DFT results

Si(001)–SiO$_2$ interface model 3, regular Si-Si bond with added F (charge 0; spin moment 1 μB; 0.5 Å into the Si from the interface; nearest its centre are Si at 0.6 Å, O at 1.2 Å and O at 1.9 Å) in a stack
functional: PBEsol on HSE06 geometries
remark: atoms' shifts narrowly missed their lab check; one small model of the interface; the passivant doesn't stay bonded at the defect; the named bond stays whole, and another breaks
defect-induced initial-state Si 2p core-level shift for one atom 0.6 Å from the defect center: 0.14 eV
defect-induced initial-state O 1s core-level shift for one atom 1.2 Å from the defect center: 0.08 eV
defect-induced initial-state O 1s core-level shift for one atom 1.9 Å from the defect center: 0.05 eV
defect-induced initial-state Si 2p core-level shift for one atom 2.3 Å from the defect center: -0.14 eV
defect-induced initial-state Si 2p core-level shift for one atom 2.9 Å from the defect center: 0.05 eV
defect-induced initial-state Si 2p core-level shift for one atom 3.3 Å from the defect center: -0.18 eV